First-principles data

H at an interstitial site in Al3LiCs2F12 (R-3m, rhombohedral) was studied in HSE, where its (-/+) transition level above the valence band equals 6.76 eV and its (-/+) transition level below the conduction band equals 2.86 eV. Within DD-RSH-CAM, a vacant C site in C6H6NNaO3S (P21/c, monoclinic) (site 4e at 0.42 0.5 0.81) is found to have a (0/+) donor level above the valence band of 0.78 eV and a donor ionization energy (0/+) of 5.18 eV. Within r²SCAN with HSE06 band edges, a substitutional Mg impurity at the Ga site in GaZn2AgSe4 (I-42m, tetragonal) (remark: further charges may be stable) is found to have an acceptor ionization energy (-/0) of 0.13 eV and a (-/0) acceptor level below the conduction band of 1.71 eV. A vacant I site in Ca8AsP3I4 (R-3m, rhombohedral) (site 9d at 0.5 0 0.5) was studied in r²SCAN+rVV10 with HSE06 band edges, where its (0/+) donor level above the valence band equals 1.32 eV and its donor ionization energy (0/+) equals 0.94 eV.